When SnSe$_{3}$ (No. 11) is calculated with r²SCAN+rVV10, the crystal density is 5.42 g/cm^3, the energy relative to competing phases is 153 meV atom⁻¹, the atomisation energy per atom is 3.07 eV atom⁻¹ and the density of states at the Fermi level is 0.14 per eV per atom.

We ran r²SCAN+rVV10 on BaCa$_{2}$Ga$_{2}$Al$_{3}$ (No. 194) and found that its crystal density is 3.79 g/cm^3, its energy relative to competing phases is -25 meV atom⁻¹, its atomisation energy per atom is 3.47 eV atom⁻¹ and its density of states at the Fermi level is 0.31 per eV per atom.

We ran RPA, on RPBE's structures on the (001) surface of CoIn2 (Fddd) and found that its E$_{ads}$^RPA(CO) is -0.59 eV.

When the (112) surface of InSn2Bi (I-42d) is calculated with r²SCAN+rVV10, the surface energy per unit area is 0.48 J/m2.